## the reaction Al(CH3)2Cl* → Al(CH3)2* + Cl* on Al/Sc-terminated Al3Sc(111) precovered with 2.5 acac per nm², 2.03 nm² cell, acac: acetylacetonate
r2SCAN+rVV10//rev-vdW-DF2 results
remark: the same calculation in rev-vdW-DF2 missed its lab check on clean surfaces' barriers; the barrier may be too high, as the path starts above the reactants' lowest state
activation barrier from the adsorbed reactant: 1.00 eV
energy of the transition state relative to the gas-phase reactant: -0.25 eV

## N2O(ads) → NO(ads) + N(ads) on Ru(0001) at a CH3 precoverage of 5.9 nm⁻², cell cross-section 1.02 nm^2
r2SCAN+rVV10//rev-vdW-DF2 results
remark: the same calculation in rev-vdW-DF2 missed its lab check on clean surfaces' barriers
activation barrier from the adsorbed reactant: 0.21 eV
reverse activation barrier from the separately adsorbed products: 2.38 eV
energy of the transition state relative to the gas-phase reactant: -0.98 eV
energy of the transition state less that on the clean surface, both relative to the gas: 0.39 eV

## dissociation of adsorbed SiF(CH3)2 into adsorbed Si(CH3)2 and F on Pt(111)
optB88-vdW//rev-vdW-DF2 results
remark: the same calculation in rev-vdW-DF2 missed its lab check
activation barrier from the adsorbed reactant: 1.61 eV

## the reaction AlH3(N(CH3)3)* → AlH3* + N(CH3)3* on Ir(111) precovered with 1.9 hfac per nm², 1.61 nm² cell, hfac: hexafluoroacetylacetonate
rev-vdW-DF2 results
remark: this method missed its lab check on clean surfaces' barriers; it may split as it lands; the barrier may be too high, as the path starts above the reactants' lowest state; only an estimate, as no saddle converged; further bonds break past the saddle
activation barrier from the adsorbed reactant: 2.33 eV

## reaction AlH3(N(CH3)3)* → AlH2(N(CH3)3)* + H* on Mo(110) precovered with 2.3 acac per nm², 1.75 nm² cell, acac: acetylacetonate
rev-vdW-DF2 results
remark: this method missed its lab check on clean surfaces' barriers; it may split as it lands; the layer has a lower arrangement that the search missed
activation barrier from the adsorbed reactant: 0.07 eV

## Si(CH3)3(OH)* fragmentation step giving Si(CH3)3* + OH* on an W(110) slab
optB88-vdW//rev-vdW-DF2 results
remark: the same calculation in rev-vdW-DF2 missed its lab check
activation barrier from the adsorbed reactant: 0.72 eV
energy of the transition state relative to the gas-phase reactant: -0.41 eV

## the reaction AlI3* → AlI2* + I* on Al-terminated θ-CuAl2(001) precovered with 2.2 Me-amd per nm², 1.83 nm² cell, Me-amd: N,N'-dimethylacetamidinate
optB88-vdW//rev-vdW-DF2 results
remark: the same calculation in rev-vdW-DF2 missed its lab check on clean surfaces' barriers; the layer rearranges into a higher form than its reference, and a lower one may exist; the layer has a lower arrangement that the search missed
activation barrier from the adsorbed reactant: 0.45 eV

## the reaction Hf(NH2)Br3* → HfBr3* + NH2* on Hf/N-terminated HfN(100)
optB88-vdW//rev-vdW-DF2 results
remark: the same calculation in rev-vdW-DF2 missed its lab check
activation barrier from the adsorbed reactant: 1.47 eV

## the reaction Ni(CH2CHCH2)(Cp)* → Ni(cyclo[CCHCHCHCH])(CH2CHCH2)* + H* on Ni/Si-terminated NiSi(111) precovered with 2.6 H per nm², 1.16 nm² cell
rev-vdW-DF2 results
remark: this method missed its lab check on clean surfaces' barriers; the layer rearranges into a higher form than its reference, and a lower one may exist
activation barrier from the adsorbed reactant: 0.96 eV
energy of the transition state less that on the clean surface, both relative to the gas: 0.58 eV

## dissociation of Ru(CO)4* into Ru(CO)3* and CO* on the Al-terminated RuAl(100) slab precovered by CO at 7.4 per nm², cell cross-section 1.07 nm^2
RPBE//rev-vdW-DF2 results
remark: an adsorbed state may be short-lived
activation barrier from the adsorbed reactant: 0.19 eV

## the reaction AlH(N(CH3)2)* → AlH* + N(CH3)2* on Al-terminated D023-ZrAl3(110)
optB88-vdW//rev-vdW-DF2 results
remark: the same calculation in rev-vdW-DF2 missed its lab check
activation barrier from the adsorbed reactant: 0.79 eV

## dissociation of adsorbed Si2H6 into 2 SiH3* on Co/Si-terminated CoSi(100) precovered with 3.4 CH2CHCH2 nm⁻², cell cross-section 1.17 nm^2
r2SCAN+rVV10//rev-vdW-DF2 results
remark: the same calculation in rev-vdW-DF2 missed its lab check on clean surfaces' barriers; the layer rearranges into a higher form than its reference, and a lower one may exist; an adsorbed state may be short-lived; it may split as it lands; only an estimate, as no saddle converged; the slab's lower magnetic state isn't used
activation barrier from the adsorbed reactant: 1.01 eV

## reaction AlH3(N(CH3)3)* → AlH2(N(CH3)3)* + H* on Al-terminated Al3Ti(110) precovered with 17.1 Al per nm², cell cross-section 1.4 nm^2
optB88-vdW//rev-vdW-DF2 results
remark: the same calculation in rev-vdW-DF2 missed its lab check on clean surfaces' barriers; the saddle has no imaginary mode on a rigid slab
activation barrier from the adsorbed reactant: 0.24 eV
energy of the transition state relative to the gas-phase reactant: -0.62 eV
energy of the transition state less that on the clean surface, both relative to the gas: 0.65 eV

## SiFCH3* ⟶ SiCH3* + F* on the Si-terminated ZrSi2(021) surface (c < a < b)
r2SCAN+rVV10//rev-vdW-DF2 results
remark: the same calculation in rev-vdW-DF2 missed its lab check; the barrier may be too low, as DFT didn't follow the whole path
activation barrier from the adsorbed reactant: 0.65 eV

## HfSi(210) surface reaction SiFI* → SiF* + I* (Si-terminated slab, cell edges b < c < a)
rev-vdW-DF2 results
remark: this method missed its lab check
activation barrier from the adsorbed reactant: 0.38 eV

## decomposition of adsorbed SiI2CH3 to adsorbed CH3 and adsorbed SiI2 on Si/Ti-terminated Ti5Si3(0001)
RPBE//rev-vdW-DF2 results
remark: the program warned about an electronic state
activation barrier from the adsorbed reactant: 1.57 eV

## SiH2I2(ads) → SiH2I(ads) + I(ads) on Si-terminated tetragonal WSi2(112), CO-precovered at 9.6 nm⁻², cell cross-section 1.24 nm^2
rev-vdW-DF2 results
remark: this method missed its lab check on clean surfaces' barriers; the surface itself rearranges; the layer rearranges into a lower form than its reference; an adsorbed state may be short-lived; the layer has a lower arrangement that the search missed; the barrier may be too high, as the path starts above the reactants' lowest state; counts from the reactant's rearranged layer; the top may be too high, as its layer is in a higher form than the reactant's; the search may have missed a lower arrangement of the layer; may include a further rebuilding of the surface; the layer is metastable; only an estimate, as no saddle converged
activation barrier from the adsorbed reactant: 1.93 eV
reverse activation barrier from the separately adsorbed products: 3.51 eV

## reaction Rh(C2H4)2(acac)* → Rh(C2H4)(acac)* + C2H4* on Rh(211) precovered with 7.3 CO per nm², 1.78 nm² cell, acac: acetylacetonate
optB88-vdW//rev-vdW-DF2 results
remark: the same calculation in rev-vdW-DF2 missed its lab check on clean surfaces' barriers; the barrier may be far too high, as the path may not begin at the reactant's lowest pose; a lower path may have been missed; DFT didn't follow the whole path
activation barrier from the adsorbed reactant: 1.50 eV
energy of the transition state relative to the gas-phase reactant: -0.33 eV

## splitting of adsorbed SiH3CH3 into adsorbed SiH2CH3 and one hydrogen adatom on Si-terminated NbSi2(10-12) with silicon predeposited at an areal density of 13.7 atoms/nm², cell cross-section 1.53 nm^2
rev-vdW-DF2 results
remark: this method missed its lab check on clean surfaces' barriers; the layer has a lower arrangement that the search missed
activation barrier from the adsorbed reactant: 0.65 eV
reverse activation barrier from the separately adsorbed products: 1.47 eV
energy of the transition state relative to the gas-phase reactant: 0.28 eV

## the reaction SiH3Cl* → SiH3* + Cl* on Si-terminated tetragonal MoSi2(112) precovered with 5.6 I per nm², 1.24 nm² cell
optB88-vdW//rev-vdW-DF2 results
remark: the same calculation in rev-vdW-DF2 missed its lab check on clean surfaces' barriers; the surface itself rearranges; the barrier may be too high, as the path starts above the reactants' lowest state; the layer rearranges into a higher form than its reference, and a lower one may exist; the search may have missed a lower arrangement of the layer
activation barrier from the adsorbed reactant: 1.54 eV
reverse activation barrier from the separately adsorbed products: 1.26 eV

## reaction Al(CH3)2Cl* → Al(CH3)Cl* + CH3* on Al-terminated γ-TiAl(110) precovered with 7.3 Br per nm², cell cross-section 1.37 nm^2
RPBE//rev-vdW-DF2 results
remark: the surface itself rearranges; the layer has a lower arrangement that the search missed; the barrier may be too high, as the path starts above the reactants' lowest state; may include a further rebuilding of the surface
activation barrier from the adsorbed reactant: 1.37 eV

## reaction Me-amd* → CH3CNCH3* + CH3N* on Al-terminated NiAl(100), Me-amd: N,N'-dimethylacetamidinate
rev-vdW-DF2 results
remark: this method missed its lab check
activation barrier from the adsorbed reactant: 0.28 eV

## Si(CH3)2(CHCH2)* → Si(CH3)(CHCH2)* + CH3* on the Al/Cu-terminated η2-CuAl(001) surface, indexed with b < c < a
r2SCAN+rVV10//rev-vdW-DF2 results
remark: the same calculation in rev-vdW-DF2 missed its lab check; the saddle has no imaginary mode on a rigid slab; the surface itself rearranges
activation barrier from the adsorbed reactant: 1.28 eV

## SiCl2I* dissociation into SiCl2* + I* on ScSi(010) (Sc/Si termination, c < a < b setting)
RPBE//rev-vdW-DF2 results
remark: further bonds break past the saddle
activation barrier from the adsorbed reactant: 0.09 eV